Calculated properties

| Crystal | Symmetry | Method | Calculated GLLB-SC direct–fundamental gap difference [eV] |
|---|---|---|---|
| Sn₂InSbO₈ | Immm | GLLB-SC | 0.00 |